DFT results

The Cl_{O}-V_{Al} associate in alpha-Al2O3 (charge -1, spin 1/2, about C1 symmetry, nucleus: Cl with 3 Al at 2.18 to 2.37 Å, part of the defect, 2.63 Å from the atom with the most spin) was studied in HSE (remark: the isotropic part lacks core polarization; in a test radical the isotropic part was over 25% off the all-electron value), where its ³⁵Cl A-tensor eigenvalue with the smallest absolute value equals 29.2 MHz, its intermediate-magnitude principal value of the ³⁵Cl hyperfine tensor equals 29.4 MHz and its chlorine-35 hyperfine interaction principal value of greatest magnitude equals 66.4 MHz.

gaseous MeOCH2CH2OMe⁺ (doublet, cation of: 1,2-dimethoxyethane) was studied in ωB97X-D3(BJ), where its lowest Hirshfeld spin population (N_α − N_β) on one O atom equals 0.25, its max. Hirshfeld spin on any one O atom equals 0.29, its lowest net spin N_α − N_β on one CH2 group (Hirshfeld partitioning) equals 0.18 and its Hirshfeld spin pop. per CH2 group (max) equals 0.19.

Within r²SCAN + SOC + Boltzmann transport with a constant mean free path, BaNi2P2 (I4/mmm, No. 139) (relaxed using the r2SCAN functional) (remark: not checked against measurements) is found to have a transverse orbital magnetoresistance ratio averaged over three axes for field times mean free path of 100 T nm of 0.74 %, a transverse orbital magnetoresistance ratio averaged over three axes for field times mean free path of 1000 T nm of 33 %, a longitudinal orbital magnetoresistance Δρ/ρ at Bℓ = 100 T nm, averaged over three axes of 0.21 % and a longitudinal orbital magnetoresistance Δρ/ρ at Bℓ = 1000 T nm, averaged over three axes of 10 %.

GaN (P63mc, No. 186) (wurtzite phase, under uniaxial compressive stress in the [2-1-10] direction) was studied in r²SCAN, where its compressive Cauchy stress at a compressive strain of 0.8% equals 2.42 GPa, its compressive Cauchy stress at a compressive strain of 2% equals 6.21 GPa, its compressive Cauchy stress at a compressive strain of 4% equals 13.1 GPa, its compressive Cauchy stress at a compressive strain of 6% equals 20.5 GPa, its compressive Cauchy stress at a compressive strain of 8% equals 28.5 GPa and its compressive Cauchy stress at a compressive strain of 10% equals 37.3 GPa.

interstitial H near the interface of Si3N4 on the polar faces of Al0.25Ga0.75N (1.2 Å into the Al0.25Ga0.75N from interface 1, the metal face, (0001), of Al0.25Ga0.75N against Si3N4, bonded to 1 N at charge +1, bonded to 2 Al + 1 Ga at charge -1) was studied in HSE (remark: one site in one model; the H stays a proton, with its electrons on the stack's own atoms; its depth differs with its charge; this method missed its lab check), where its disproportionation energy U_eff for 2 D^q → D^(q+1) + D^(q−1), q = 0 equals -1.33 eV.

An O atom (bonded to 1 Ga and 2 Zn; 3.25 Å from the defect) at an O vacancy (charge +2; the missing O was bonded to 1 In, 1 Ga and 1 Zn; nearest metals In at 2.2 Å, Ga at 2.4 Å, Zn at 2.7 Å, Zn at 2.8 Å and In at 3.2 Å) in InGaZnO4 with an amorphous structure was studied in LAK on r²SCAN geometries (remark: such values missed their lab check; a learned potential made the glass), where its C_Q(¹⁷O) equals 3.97 MHz.

Within ωB97M-V//ωB97X-D3(BJ), gaseous GeMeCl3 (name: trichloro(methyl)germane) (remark: not checked against measurements) is found to have a vertical ionization energy of 11.46 eV, an ionization energy (adiabatic) of 10.72 eV, an EA_adiab of 1.26 eV and a negative-ion vertical detachment energy of 3.12 eV.

Within r²SCAN, a regular O atom near the interface of amorphous Al2O3 on amorphous In3GaZn2O8 (1.4 Å into the amorphous In3GaZn2O8 from interface 2, total charge +1, reaction: O-H → H on another O, sought towards the channel's middle) (remark: one path at one site in one model; only H's modes are counted; not checked against measurements) is found to have a vibrational zero-point term in the forward activation barrier for ¹H of -0.134 eV, a change in forward barrier height due to zero-point energy, deuterated of -0.095 eV, a zero-point energy correction to the reverse barrier for hydrogen of -0.138 eV, a zero-point energy correction to the reverse barrier for deuterium of -0.098 eV, a ZPE correction to the reaction energy (H) of 0.004 eV and a ΔZPE of reaction for D of 0.003 eV.

Within LAK on r²SCAN geometries, an O atom (bonded to 2 In, 1 Ga and 1 Zn; 3.91 Å from the defect) at an O vacancy holding two H (charge +2; as one H on metal and a hydroxyl; the missing O was bonded to 3 In and 1 Zn; nearest metals Zn at 1.9 Å, In at 2.1 Å, In at 2.2 Å, In at 2.4 Å and In at 3.6 Å) in amorphous multicomponent oxide with In, Ga and Zn cations in a mole ratio of 4:1:1 (remark: such values missed their lab check; a learned potential made the glass) is found to have a C_Q(¹⁷O) of 1.75 MHz.

NaCl-type MgO with 1 Ca substituted for Mg per 16 formula units (stress-free, space group Im-3m, pseudocubic axes a ≤ b ≤ c) was studied in r²SCAN+rVV10 (remark: not checked against measurements), where its cell length a equals 4.233 Å, its b-axis length equals 4.233 Å, its unit-cell dimension c equals 4.233 Å and its cell volume per formula unit equals 18.96 Å3.

A C atom (in C6H18N3Zr; bonded to 3 H and N; C-N 1.47 Å; one of 5 alike) of reacted Zr(NMe2)4 (split into C6H18N3Zr (on O and Zr) and C2H6N (on Zr)) on bare monoclinic ZrO2(-111) (coverage 0.75 per nm²) was studied in PBEsol ΔSCF on r²SCAN+rVV10 geometries (remark: its lab check passed, but had no case like this; other products may be lower), where its C 1s XPS peak position on a binding-energy scale zeroed at the adsorbate-free surface's vacuum level and calibrated with one measured line equals 290.52 eV.

Within rev-vdW-DF2, octafluorocyclobutane adsorbed on bare CoSi2(111), ending in a Si-Co-Si trilayer (molecular adsorbate, areal density 0.91 nm⁻²) (remark: not checked against measurements) is found to have a ΔE_ads (negative means binding) of -0.27 eV.

the gas-phase reaction InBr3(py) → InBr3 + pyridine (py: pyridine) was studied in PBE0-D3(BJ), where its d(In-N) to the leaving ligand in the reactant equals 2.266 Å, its total Mayer-Wiberg bond order to the leaving ligand equals 0.40, its reciprocal of the compliance constant of the bond that breaks equals 106 N/m, its Q_Bader(L), L = leaving ligand, reactant geometry equals 0.15 e and its vertical bond dissociation energy, electronic energy only equals 152 kJ/mol.

Within GGA-PBEsol, the band of the symmetric N-H stretch of weakly hydrogen-bonded NH2 bonded to Si (5 modes per cell) at the reacting site before the step N-H* + Hf(NEtMe)4 → N-Hf(NEtMe)3* + HNEtMe on β-Si3N4(0001) functionalized with NH2 at 6.0/nm² and NH at 6.0/nm² (lateral cell size 1.5 nm²) (remark: not checked against measurements; rough, from few k-points) is found to have an in-plane IR intensity per cell (x + y) of 1200 km/mol.

Within LAK on r²SCAN geometries, P63mc GaN containing 1.2×10²¹ cm⁻³ of Mg_Ga substitutional defects (2.78% of Ga sites) (periodically doped with neutral impurities, r2SCAN cell parameters from before doping, excluding SOC) (remark: not checked against measurements) is found to have a doping-induced valence band edge shift (aligned at the host cores) of 0.063 eV, an unfolded weight at the valence band edge E_v of 93 %, a Mg character at the top of the valence band of 0.5 %, a CBM energy of the doped crystal relative to the pristine CBM, after alignment at the host cores of 0.095 eV, a Bloch character retained by the conduction band edge of 99 % and a percentage contribution of magnesium to the conduction band minimum (CBM) of 0.2 %.

The V_{Si} defect in Pt2Si (I4/mmm, No. 139) was studied in RPBE + transition-state theory with r²SCAN vibrations (remark: the same calculation in r2SCAN missed its lab check on diffusion in compounds; a lower path may exist), where its log10 of the defect diffusivity in the basal plane in cm²/s at 300 °C equals -24.1.

The band of the Hf-O stretch of OH bonded to Hf (mixed with the bend of OH bonded to Hf; the 2nd highest in wavenumber of 3 such; one mode per cell) at the reacting site before the step Hf-O-H* + ZrCl4 → Hf-O-ZrCl3* + HCl (earlier: HfCl4 binds at O-H and loses Cl as HCl, then H2O replaces the grafted group's Cl with OH, releasing HCl (three times)) on α-cristobalite SiO2(101) with 4.9 single silanols per nm² (1.6 nm² cell) was studied in GGA-PBEsol (remark: such values missed their lab check in r2SCAN+rVV10; less sure, as it couples to atoms that were held), where its harmonic vibrational frequency equals 618 cm-1.

Within ωB97M-V/SMD//B3LYP-D4, the aqueous cleavage of the Si-H bond of Si(OSiH3)3-H (a cluster model of silicon's native oxide) by HF with HCl (3 extra waters included explicitly, relative to the preassociated etchant at 1 M, direct path without adduct, other than the lowest found) (remark: this method missed its lab check) is found to have a Gibbs free energy barrier at 25 °C (largest rise from the reactants or any preceding minimum) of 103.1 kJ/mol.

the gas-phase reaction Ru(cyclo[CHCHCHCHN])(EtCp) + Si(OH)(NH2)3 → Ru(OSi(NH2)3)(EtCp) + cyclo[CHCHCHCHNH] (second reactant: a molecular model of a silanol on nitride; surface modeled: silicon nitride) was studied in ωB97X-D3(BJ) (remark: the new group bends back onto the metal, which a surface may not allow), where its Δ_rS(298 K, 1 bar) equals -4.1 J/(mol K) and its ΣZPE(products) − ΣZPE(reactants) equals 2.2 kJ/mol.

Within a collision-limit estimate on CCSD(T)//PBE0-D3(BJ), the gas-phase reaction TaF5(NCMe) → TaF5 + MeCN (NCMe: acetonitrile) (remark: not checked against measurements) is found to have a log10 of the upper limit to the high-pressure-limit rate constant (s⁻¹) at 200 °C of 7.2, a log10 of the upper limit to the high-pressure-limit rate constant (s⁻¹) at 300 °C of 9.1 and a log10 of the upper limit to the high-pressure-limit rate constant (s⁻¹) at 400 °C of 10.3.

The reaction SiH4(g) → SiH3* + H* (dissociative adsorption; SiH3 goes to the As atom and H to the Ga atom) at a threefold atom at the trench's edge and the dimer atom that it bears (bare Ga and bare As) on clean GaAs(001)-(2×4)β2 (2.55 nm² slab cell) was studied in transition-state theory on HSE06-D3(BJ)//r²SCAN+rVV10 (remark: r2SCAN+rVV10 missed its lab check on barriers), where its log10(rate/s⁻¹) per free site from the gas at 1 Torr, 400 °C equals -1.9, its log10(rate/s⁻¹) per free site from the gas at 1 Torr, 550 °C equals -1.0, its log10(rate/s⁻¹) per free site from the gas at 1 Torr, 700 °C equals -0.3, its log10 of the rate constant in s⁻¹ from the adsorbed state at 400 °C equals 3.8, its log10 of the rate constant in s⁻¹ from the adsorbed state at 550 °C equals 5.2 and its log10 of the rate constant in s⁻¹ from the adsorbed state at 700 °C equals 6.2.

Within GGA-PBEsol, wurtzite AlN co-doped with Mg (8.33% of cation sites) and Si (8.33% of cation sites) ((0001) film, 0% biaxial strain, one Al40Mg4Si4N48 SQS) (remark: not checked against measurements) is found to have a low-frequency dielectric constant for E ⊥ c, clamped cell of 8.47 and a low-frequency dielectric constant for E ∥ c, clamped cell of 9.99.

the polar Pca2₁ phase of ZrO2 with 6.25 cat.% Al and compensating vacancies on 1.56% of O sites, the Al filling adjacent cation planes perpendicular to b in turn (fully relaxed (zero stress), Zr30Al2O63 supercell, single ferroelectric domain, Voigt axes 1 ∥ long lattice vector and 3 ∥ P counted from fluorite) was studied in r²SCAN+rVV10, where its clamped-ion e33 equals 0.57 C/m2, its internal-strain part of the piezoelectric stress constant e33 equals -2.40 C/m2 and its unrelaxed-ion elastic constant C33 equals 433 GPa.

the dipolar dissociation (DD) channel e⁻ + Bi(SiH3)2 → [SiH3]⁻ + [Bi(SiH3)]⁺ + e⁻ (gas phase) was studied in PBE0-D3(BJ)//ωB97X-D3(BJ) (remark: not checked against measurements), where its thermochemical onset at 0 K equals 8.30 eV.

Within rev-vdW-DF2, *WOCl4 + *B → *WOCl3 + *BCl on W(110) (remark: this method missed its lab check; the barrier may be far too high, as the path may not begin at the reactant's lowest pose) is found to have an activation barrier from reactants adsorbed at infinite separation of 0.63 eV.

SrNi2P4 (Fddd) (r2SCAN structure, axes a < b < c) was studied in r²SCAN + Boltzmann transport with a constant mean free path (remark: this method missed its lab check; the bands' parts of the mean Hall coefficient nearly cancel, so unequal scattering could change even its sign), where its apparent carrier conc. n_Hall at 295 K (from magnitude of avg. R_H) equals 6.29 ×10²² cm⁻³ and its Hall mobility at 295 K normalized to a 1 nm mean free path equals 0.405 cm²/Vs.

I_Si in δ-Ni2Si(100) (Ni termination, depth 0.6 Å) (iodine atom shifts off its nominal site on relaxing, crystal axes b < a < c) was studied in BEEF-vdW on rescaled rev-vdW-DF2 geometries (remark: the same calculation in rev-vdW-DF2 missed its lab check on pure metals; reference state: a host atom moved far off its site), where its segregation energy E_seg with respect to the same type of site at a depth of 3.5 Å (negative if this site is favoured) equals -3.88 eV.

Within optB88-vdW//r²SCAN+rVV10, the reaction [C4H9O3P]H* + Ru(EtCp)2 → [C4H9O3P]Ru(EtCp)* + EtCpH (Ru(EtCp)2 = bis(ethylcyclopentadienyl)ruthenium) at a full inhibitor layer of butylphosphonic acid (bound by BuPO3H2 + OH* → PC4H10O3* + H2O; 3.3 per nm²), less one molecule per cell, on amorphous HfO2 with 6.7 OH per nm² (1.19 nm² cell) (remark: not checked against measurements; one patch of a glass that a learned potential made) is found to have a reaction energy from the separated reactants to the adsorbed products of 0.28 eV and a reaction energy from the separated reactants to the separated products of 1.18 eV.

interstitial H near the interface of amorphous SiO2 on amorphous InGaZnO4 (5.7 Å into the amorphous SiO2 from interface 1, bonded to 1 O at charge +1, bonded to 1 Si at charge -1) was studied in HISS (remark: one site in one model; a metastable level in HSE06; includes a wider rearrangement of the stack; its depth differs with its charge; the same calculation in HSE06 missed its lab check), where its 0/-1 CTL referenced to the VBM of amorphous InGaZnO4 equals 2.77 eV.

Within RPBE on rescaled rev-vdW-DF2 geometries, a substitutional Pt impurity at a lattice site 4.1 Å beneath the (111) surface of Cu (remark: the same calculation in rev-vdW-DF2 missed its lab check on pure metals) is found to have a substitution energy E_sub (Pt on the Cu site, elemental solid reference states) of -0.64 eV.

An In atom (bonded to 5 O; 3.51 Å from the defect) at an O vacancy holding two H (charge +2; as one H on metal and a hydroxyl; the missing O was bonded to 2 In, 1 Ga and 1 Zn; nearest metals Ga at 1.9 Å, Zn at 2.4 Å, In at 2.7 Å, In at 3.0 Å and In at 3.7 Å) in amorphous multicomponent oxide with In, Ga and Zn cations in a mole ratio of 3:2:1 was studied in r²SCAN (remark: such values missed their lab check, which had only other elements; a learned potential made the glass), where its ¹¹⁵In nuclear quadrupole coupling constant (C_Q) equals 198 MHz and its electric field gradient asymmetry parameter equals 0.39.

aqueous [Co(H2P2O7)(H2O)4] (octahedral, quartet, ligand bound by 2 phosphoryl O, protonated at phosphoryl O ×2; ligand, in any protonation state: pyrophosphate) was studied in B3LYP-D4/C-PCM with no outer waters, where its oxygen–hydrogen bond length for the most positive hydrogen equals 0.973 Å, its E_ZPE equals 399.5 kJ/mol and its co-ordination number of the cobalt centre equals 6.